Calculated properties

## InGaZnO$_4$ in the amorphous phase, Ga atom (bonded to 4 O; 2.99 Å from the defect) at interstitial H (charge +1; as a hydroxyl; nearest metals In at 2.6 Å, In at 2.7 Å, Ga at 3.0 Å, Ga at 3.0 Å and Zn at 3.4 Å)
r2SCAN meta-GGA results
remark: not checked against measurements; a learned potential made the glass; without the cell's charged background, about 0.2 eV higher per unit of positive charge; with the core hole its sign may differ
initial-state Ga 1s binding energy relative to the average for gallium in the defect-free film: -0.03 eV
initial-state gallium 1s core-electron binding energy minus that of the same atom without the defect: 0.28 eV

## amorphous oxide of Ga and Zn in the atomic ratio 1:2, Ga atom (bonded to 4 O; 3.53 Å from the defect) at interstitial H (charge -1; as H on metal; nearest metals Ga at 1.5 Å, Zn at 2.2 Å, Zn at 2.3 Å, Zn at 2.9 Å and Zn at 3.4 Å)
r2SCAN meta-GGA results
remark: not checked against measurements; a learned potential made the glass; usually not the lowest form at this charge; without the cell's charged background, about 0.2 eV higher per unit of positive charge; with the core hole its sign may differ
initial-state Ga 1s binding energy relative to the average for gallium in the defect-free film: 0.26 eV
initial-state gallium 1s core-electron binding energy minus that of the same atom without the defect: -0.33 eV

## amorphous oxide of In and Ga in the atomic ratio 3:1, Ga atom (bonded to 5 O; 3.42 Å from the defect) at interstitial H (charge -1; as H on metal; nearest metals Ga at 1.5 Å, In at 2.3 Å, In at 2.5 Å, In at 3.3 Å and Ga at 3.4 Å)
r2SCAN meta-GGA results
remark: not checked against measurements; a learned potential made the glass; usually not the lowest form at this charge; includes a lasting rearrangement of the glass; without the cell's charged background, about 0.2 eV higher per unit of positive charge; with the core hole its sign may differ
initial-state Ga 1s binding energy relative to the average for gallium in the defect-free film: 0.00 eV
initial-state gallium 1s core-electron binding energy minus that of the same atom without the defect: 0.02 eV

## amorphous phase of In-Ga-Zn-O with 1:3:2 cation stoichiometry, Ga atom (bonded to 4 O; 3.27 Å from the defect) at interstitial H (charge +1; as a hydroxyl; nearest metals Zn at 2.4 Å, Zn at 2.5 Å, In at 2.6 Å, Zn at 2.7 Å and Zn at 3.0 Å)
r2SCAN meta-GGA results
remark: not checked against measurements; a learned potential made the glass; without the cell's charged background, about 0.2 eV higher per unit of positive charge; with the core hole its sign may differ
initial-state Ga 1s binding energy relative to the average for gallium in the defect-free film: -0.01 eV
initial-state gallium 1s core-electron binding energy minus that of the same atom without the defect: -0.10 eV

## amorphous oxide of Ga and Zn in the atomic ratio 5:1, Ga atom (bonded to 4 O and 1 H; to 5 O without the defect; 1.94 Å from the defect) at an O vacancy holding one H (charge +1; as H on metal; the missing O was bonded to 2 Ga and 1 Zn; nearest metals Ga at 1.9 Å, Ga at 2.0 Å, Ga at 3.2 Å, Ga at 3.3 Å and Zn at 3.5 Å)
r2SCAN meta-GGA results
remark: not checked against measurements; a learned potential made the glass; without the cell's charged background, about 0.2 eV higher per unit of positive charge; with the core hole its sign may differ
initial-state Ga 1s binding energy relative to the average for gallium in the defect-free film: 0.63 eV
initial-state gallium 1s core-electron binding energy minus that of the same atom without the defect: 0.50 eV

## amorphous phase of In-Ga-Zn-O with 2:1:2 cation stoichiometry, Ga atom (bonded to 4 O; 3.71 Å from the defect) at an O vacancy holding one H (charge +1; as H on metal; the missing O was bonded to 2 In, 1 Ga and 1 Zn; nearest metals Zn at 1.9 Å, In at 2.2 Å, Ga at 2.4 Å, In at 2.6 Å and Zn at 3.1 Å)
r2SCAN meta-GGA results
remark: not checked against measurements; a learned potential made the glass; without the cell's charged background, about 0.2 eV higher per unit of positive charge; with the core hole its sign may differ
initial-state Ga 1s binding energy relative to the average for gallium in the defect-free film: -0.02 eV
initial-state gallium 1s core-electron binding energy minus that of the same atom without the defect: 0.00 eV

## Ga$_2$O$_3$ in the amorphous phase, Ga atom (bonded to 4 O and 1 H; to 4 O without the defect; 1.85 Å from the defect) at interstitial H (charge -1; as H on metal; nearest metals Ga at 1.6 Å, Ga at 1.9 Å, Ga at 2.8 Å, Ga at 2.9 Å and Ga at 2.9 Å)
r2SCAN meta-GGA results
remark: not checked against measurements; a learned potential made the glass; usually not the lowest form at this charge; without the cell's charged background, about 0.2 eV higher per unit of positive charge; with the core hole its sign may differ
initial-state Ga 1s binding energy relative to the average for gallium in the defect-free film: 0.08 eV
initial-state gallium 1s core-electron binding energy minus that of the same atom without the defect: 0.04 eV

## amorphous oxide of In and Ga in the atomic ratio 1:5, Ga atom (neighbours O at 1.94, 1.94, 1.98, 1.98 and 2.00 Å; nearest metal Ga at 2.91 Å; 2.5 Å from the defect) at an O vacancy (charge +2; the missing O was bonded to 3 Ga; nearest metals Ga at 2.0 Å, Ga at 2.1 Å, Ga at 2.5 Å, In at 3.0 Å and Ga at 3.3 Å)
r2SCAN meta-GGA results
remark: not checked against measurements; a learned potential made the glass; without the cell's charged background, about 0.2 eV higher per unit of positive charge; with the core hole its sign may differ
initial-state Ga 1s binding energy relative to the average for gallium in the defect-free film: 0.77 eV
initial-state gallium 1s core-electron binding energy minus that of the same atom without the defect: 0.42 eV